Computed values

Ta at the fcc Cu Σ7 (321)[-111] symmetric tilt GB, substitutional at the most open Cu site, one solute per 0.96 nm² / r²SCAN (remark: this method missed its lab check) / segregation energy relative to a substitutional site in bulk Cu (negative = favorable segregation): -0.78 eV